Calculated properties

scalar-relativistic Hartree-Fock run on isolated neutral Re–Bi atom pair, lowest electronic state found, relative to the separate atoms (remark: not checked against measurements; lacks spin-orbit coupling, which matters here) finished: energy relative to the separated atoms at R = 2 Å = 7.148 eV, energy relative to the separated atoms at R = 2.2 Å = 2.997 eV, energy relative to the separated atoms at R = 2.4 Å = 1.204 eV
ωB97M-V//r2SCAN+rVV10 run on α-cristobalite SiO2(101) with 4.9 Cl per nm², reaction Mo(CO)6 → Mo(CO)5* + CO, 1.63 nm² cell (remark: r2SCAN+rVV10 missed its lab check on barriers) finished: reaction barrier from the adsorbed state = 1.38 eV, ΔETS (vs. separated reactants) = 0.86 eV